Simulation summary

In experiments on Fe3Al (Fm-3m), the ordered moment is 1.46 μB (D03, for Fe, 298 K, A site, neutron diffraction). HSE06 predicts that Fe$_3$Al (space group Fm$\bar{3}$m) has a mean density of states in a window of roughly ±0.2 eV centred on E$_F$ of 0.531 states/eV per atom, a spin polarization near E$_F$ of -57.19 % and a largest on-site spin moment of 3.114 μB.